{"formula": "CdAl3Sb5", "sg": "Pna21", "xc": "r2SCAN+rVV10", "net spin moment [μ_B/atom]": 0.00}
{"formula": "NbV2Mn6", "sg": "Fmmm, orthorhombic", "xc": "r²SCAN", "net spin moment [μ_B/atom]": 0.00}
{"formula": "Hf4Ta2ReC3N2", "sg": "P63/mmc, hexagonal", "xc": "r²SCAN", "net spin moment [μ_B/atom]": 0.00}
{"formula": "LuAg3Br6", "sg": "C2/m", "xc": "r2SCAN+rVV10", "net spin moment [μ_B/atom]": 0.00}
{"formula": "LiMnAs", "sg": "P4/nmm", "xc": "r²SCAN", "net spin moment [μ_B/atom]": 0.00}
{"formula": "HfSbPS6", "sg": "P-1, triclinic", "xc": "r2SCAN+rVV10", "net spin moment [μ_B/atom]": 0.00}
{"formula": "BeCrN2", "sg": "R3m, rhombohedral", "xc": "r²SCAN", "net spin moment [μ_B/atom]": 0.00}
{"formula": "TaCo3Ru4", "sg": "Im-3m, cubic", "xc": "r²SCAN", "net spin moment [μ_B/atom]": 1.43}
{"formula": "Nb5MoSb2", "sg": "I4/mcm, tetragonal", "xc": "r²SCAN", "net spin moment [μ_B/atom]": 0.00}
{"formula": "MnAlZrO5", "sg": "Pbam, orthorhombic", "xc": "r2SCAN+U", "net spin moment [μ_B/atom]": 0.00}
{"formula": "ZnB4Sb3", "sg": "P2, monoclinic", "xc": "r2SCAN+rVV10", "net spin moment [μ_B/atom]": 0.00}
{"formula": "Fe8O9(OH)6", "sg": "C2, monoclinic", "xc": "HSE06+D3", "net spin moment [μ_B/atom]": 0.00}
{"formula": "BeP2N4 (beryllium phosphorus nitride)", "sg": "Fd-3m, cubic", "xc": "HSEsol", "net spin moment [μ_B/atom]": 0.00}
{"formula": "CaTiVCoCu", "sg": "P3m1", "xc": "r²SCAN", "remark": "the magnetic order is undecided", "net spin moment [μ_B/atom]": 0.13}
{"formula": "Mn2Ru3Sn", "sg": "P-3m1, trigonal", "xc": "r²SCAN", "net spin moment [μ_B/atom]": 0.00}
{"formula": "MgIn2Sb2", "sg": "R-3m, rhombohedral", "xc": "r2SCAN+rVV10", "net spin moment [μ_B/atom]": 0.00}
{"formula": "Ba3IrO6", "sg": "R-3, rhombohedral", "xc": "HSE06", "net spin moment [μ_B/atom]": 0.00}
{"formula": "AuTe2Cl", "sg": "Cmcm, orthorhombic", "xc": "r2SCAN+rVV10", "net spin moment [μ_B/atom]": 0.00}
{"formula": "Sb2Se3 (antimony selenide)", "sg": "P31m, trigonal", "xc": "optB86b-vdW", "net spin moment [μ_B/atom]": 0.00}
{"formula": "CuInSn2SiN4", "sg": "P21/c, monoclinic", "xc": "r2SCAN+rVV10", "net spin moment [μ_B/atom]": 0.00}
{"formula": "MnSnVO6", "sg": "P42nm, tetragonal", "xc": "r2SCAN+U+rVV10", "net spin moment [μ_B/atom]": 0.44}
{"formula": "ZnAuF3", "sg": "Pca21, orthorhombic", "xc": "r²SCAN", "net spin moment [μ_B/atom]": 0.00}
{"formula": "Zr3NS4O17F5", "sg": "P1", "xc": "r²SCAN", "net spin moment [μ_B/atom]": 0.00}
{"formula": "MnCrTa2N2", "sg": "P4mm, tetragonal", "xc": "PBEsol", "net spin moment [μ_B/atom]": 0.00}